We ran ωB97M-V//ωB97X-D3(BJ) on the gas-phase reaction CBr$_2$I⁻ → CBr$_2$ + I⁻ (remark: not checked against measurements) and found that its dissociation energy at 0 K is 1.03 eV.

We ran ωB97M-V/SMD//B3LYP-D4 with no outer waters on [InCl$_4$(H$_2$O)$_2$]⁻ dissolved in water (distorted octahedral coordination, spin singlet) and found that its intrinsic atomic orbital charge on In is 1.10 e, its mean intrinsic atomic orbital charge per Cl ligand is -0.59 e, its mean intrinsic atomic orbital charge per water ligand is 0.12 e and its intrinsic atomic orbital charge on the most positive H is 0.428 e.

We ran CCSD(T) with measured sublimation enthalpies on the reaction Mo((CH3)3CN)2Cl2(g) + 2 SiH(CH3)3(g) → Mo(s) + 2 SiCl(CH3)3(g) + 2 CH3C(CH2)CH3(g) + 2 H2(g) + N2(g) and found that its reaction enthalpy at 298 K is -0.62 eV.

We ran r2SCAN+rVV10 on the reaction In* + 3 F* + 2 H2(g) → In vacancy + InH2F(g) + 2 HF(g) at a top In atom (originally bonded to 6 F) on InF3(01-12) (1.17 nm² cell) (remark: this method missed its lab check on which materials etch) and found that its overall reaction energy per atom removed is 5.66 eV.